DFT results

AuPd₈ (No. 139), (100) face, 12.4 Å thick film; PBEsol (remark: doubtful); near-Fermi-level density of states (DOS, window half-width ≈ 0.2 eV): 2.115 states/eV per atom
YTe₂, (100)-oriented film, about 11 Å thick, with sulfur in place of the outermost tellurium; HSE06 (remark: doubtful); near-Fermi-level density of states (DOS, window half-width ≈ 0.2 eV): 0.180 states/eV per atom
CuPd₂Hf, (100)-oriented film, thickness ≈ 8 Å, indexed as {110} in the underlying tetragonal cell; PBEsol; near-Fermi-level density of states (DOS, window half-width ≈ 0.2 eV): 0.857 states/eV per atom
Rh₃TiSc₂ (No. 123), (110) face, 8.8 Å thick film; r2SCAN (remark: doubtful: the k-mesh, or the interpolation on it, may be too coarse); near-Fermi-level density of states (DOS, window half-width ≈ 0.2 eV): 0.570 states/eV per atom